Simulation summary

With PBE0-D3(BJ), we obtain for the gas-phase reaction Ti(vinyl)(NMe2)3 → TiH(NMe2)3 + C2H2 an absolute value of the TS imaginary frequency of 207 cm⁻¹, a length of the C-H bond being cleaved at the first-order saddle point of 1.960 angstrom, a length of the Ti-C bond being cleaved at the first-order saddle point of 2.426 angstrom and a d_TS(Ti-H), forming bond of 1.736 angstrom. With scalar-relativistic r²SCAN, we obtain for an isolated system of one neutral neon atom and one neutral cesium atom (lowest electronic state found, classical scattering, repulsive part of the potential, Cs projectile on a stationary Ne target, lab-frame energy) (remark: not checked against measurements; the basis may hold a barely bound electron too tightly) a nuclear contribution to the stopping cross section at 22758 eV of 2590 eV Å². With r2SCAN meta-GGA, we obtain for Fe replacing Ga in monoclinic gallium sesquioxide (6-coordinate Ga site, mean Ga–O bond length 2.00 Å, spin-only moments 4 μB (charge +1) and 5 μB (charge 0)) (remark: the spin is unsure; from an extrapolated curve; such values missed their lab check) a reorganisation energy λ for q = +1, starting at the q = 0 equilibrium geometry of 0.84 eV and a HR factor, q = +1, starting at the q = 0 geometry of 18. Calculations on aluminum(III) oxide (R3̄c, rhombohedral) (corundum structure, uniaxial tension along [101̄0], all other stress components relaxed) with r2SCAN meta-GGA yield a lowest phonon frequency at 10% tensile strain (small-supercell wavevectors, translational modes excluded, negative if imaginary) of 5.63 THz. Calculations on the Al-terminated θ-CuAl2(110) / 7 atomic planes of N-terminated rock-salt TiN(111) / Al-terminated θ-CuAl2(110) junction (layers given from bottom to top, coincidence supercell of 7:19:7 surface cells, strain ≤ 1.8%, close-packed directions rotated by 10° then 10° from one crystal to the next) with r2SCAN meta-GGA (remark: an idealized interface; a layer is distorted or partly rebuilt; a lower structure may exist) yield an interfacial separation between TiN and the overlying CuAl₂ of 1.04 angstrom, a d_min(N-Al) between the TiN and the top CuAl₂ of 1.87 angstrom, a d_min(N-Cu) between the TiN and the top CuAl₂ of 2.01 angstrom, a d_min(Ti-Al) between the TiN and the top CuAl₂ of 2.77 angstrom and a d_min(Ti-Cu) between the TiN and the top CuAl₂ of 2.86 angstrom. Calculations on the initial uptake of methoxo(methyl)bis(methylcyclopentadienyl)hafnium after the inhibitor acetic acid (100 Pa; a layer with a one-molecule gap in each cell wherever it stays) on uncovered W(110) vs. NH₂/NH-terminated amorphous Si₃N₄ (4.3 and 4.3 per nm² respectively) (precursor supplied at 10 Pa) with transition-state theory on rev-vdW-DF2//r²SCAN+rVV10 (no better than guessing on published processes) (remark: this method missed its lab check on sticking probabilities; first steps on ideal surfaces, not a film's selectivity; one patch of a glass that a learned potential made; the slab has a lower form; this approach missed its lab check on selectivity; uptake on Si3N4 may be too low; uptake on W(110) is rough) yield a log10 of the W(110)/Si₃N₄ uptake rate ratio at 150 °C of -7.2, a log10 of the W(110)/Si₃N₄ uptake rate ratio at 250 °C of -5.8 and a log10 of the W(110)/Si₃N₄ uptake rate ratio at 350 °C of -4.8. Calculations on the dissociation AlH₂(Me-amd)* → AlH₂* + Me-amd* on the Al/Rh-terminated RhAl(110) surface (Me-amd: N,N'-dimethylacetamidinate) with harmonic transition-state theory on RPBE//rev-vdW-DF2 (remark: only an estimate, as no saddle converged; further bonds break past the saddle) yield a log10(k_f/s⁻¹) at 200 °C of -10.0, a log10(k_f/s⁻¹) at 300 °C of -6.2, a log10(k_f/s⁻¹) at 400 °C of -3.6, a log10 of the backward rate constant in site⁻¹ s⁻¹ at 300 °C and unit coverages of 8.6 and a log10 of the reactive sticking coefficient at 300 °C of -1.9. Calculations on Nb(OH)₂⁻ formation by electron attachment to gas-phase NbO(OH)₂ with loss of a neutral oxygen atom with B2GP-PLYP-D3(BJ)//ωB97X-D3(BJ) (remark: not checked against measurements; spin-contaminated) yield a minimum energy thermochemically required for the reaction at 0 K of 7.07 eV. Calculations on the band of the symmetric N-C stretch of CH3 bonded to N (mixed with the rock of CH3 bonded to N; 3 modes per cell) at the reacting site after the step Ge-H* + Hf(NMe2)4 → Ge-Hf(NMe2)3* + HNMe2 on Ge(100)-(2×1), with one H on each dimer atom (1.3 nm² cell) with rev-vdW-DF2 (remark: not checked against measurements; the product may have lower forms) yield an IR band intensity per simulation cell (electric field along the surface normal) of 17 km/mol. With PBE0-D3(BJ)//ωB97X-D3(BJ), we obtain for the gas-phase DEA reaction CH₃CHF + e⁻ → CH₃CF + H⁻ (parent molecule: 1-fluoroethyl radical) (remark: not checked against measurements) a minimum energy thermochemically required for the reaction at 0 K of 3.33 eV. Calculations on the reaction Ta(HN(CH3)2)(N(CH3)2)2(NH2)* → Ta(N(CH3)2)2(NH2)* + HN(CH3)2* on N-terminated ε-TaN(10-11) with harmonic transition-state theory on rev-vdW-DF2 (remark: this method missed its lab check on barriers) yield a log10(k_f/s⁻¹) at 200 °C of 9.1, a log10(k_f/s⁻¹) at 300 °C of 9.8, a log10(k_f/s⁻¹) at 400 °C of 10.4 and a log10 of the backward rate constant in site⁻¹ s⁻¹ at 300 °C and unit coverages of -2.4. With rev-vdW-DF2, we obtain for CH₃NH(a) → CH₃(a) + NH(a) at the Si-terminated MoSi₂(112) surface, tetragonal polymorph a transition-state C–N bond length for the bond being broken of 2.27 angstrom, a ν‡ (magnitude of the imaginary frequency, fixed slab) of 512 cm⁻¹, a Q_ads^TS (Bader, net) of -1.24 e and a zero-point vibrational energy correction to the forward reaction barrier of -0.15 eV. With r²SCAN+rVV10, we obtain for a freestanding (001)-oriented tetragonal Hf₀.₅Zr₀.₅O₂ (P42/nmc) thin film with a thickness of 6 cation layers (uncapped, 2×1 surface supercell, Hf and Zr each occupying every other cation plane, face indexed on a 3.6 × 3.6 × 5.2 Å lattice) (remark: not checked against measurements; it may have no barrier to the lower form; only metastable) a distance between cation planes 1 and 2, counting inward from the surface (average of top and bottom faces) of 2.638 angstrom, a distance between cation planes 2 and 3, counting inward from the surface (average of top and bottom faces) of 2.612 angstrom and a distance between cation planes 3 and 4, counting inward from the surface (average of top and bottom faces) of 2.604 angstrom. Calculations on LiPdIn2 (Fm-3m) (r2SCAN structure) with LAK + Boltzmann transport with a constant mean free path (remark: not checked against measurements) yield a transverse ordinary magnetoresistance Δρ/ρ_0 (three-axis mean, B × mean free path = 100 T·nm) of 0.57 %, a transverse ordinary magnetoresistance Δρ/ρ_0 (three-axis mean, B × mean free path = 1000 T·nm) of 20 %, a three-axis-averaged longitudinal orbital magnetoresistance at Bλ = 100 T·nm of 0.42 % and a three-axis-averaged longitudinal orbital magnetoresistance at Bλ = 1000 T·nm of 16 %. Calculations on RhYB₄ (Pbam, orthorhombic) (crystal structure from r2SCAN, cell edges c, a, b in order of increasing length) with HSE06 hybrid DFT yield an areal ballistic conductance for transport normal to the (111) plane of 0.235 ×10¹⁵ S/m². Calculations on an O atom (neighbours Ga at 1.93 Å (which has 4 O), Zn at 2.01 Å (5 O), Zn at 2.06 Å (4 O), In at 2.23 Å (6 O); 3.59 Å from the defect) at an O vacancy (charge +2; the missing O was bonded to 1 In and 3 Zn; nearest metals Zn at 2.0 Å, In at 2.2 Å, Zn at 2.4 Å, Zn at 2.7 Å and Zn at 3.3 Å) in am-InGaZnO₄ with LAK on r²SCAN geometries (remark: such values missed their lab check; a learned potential made the glass; includes a lasting rearrangement of the glass) yield a ¹⁷O quadrupolar coupling constant C_Q of -2.39 MHz and a quadrupolar asymmetry parameter η_Q of 0.79.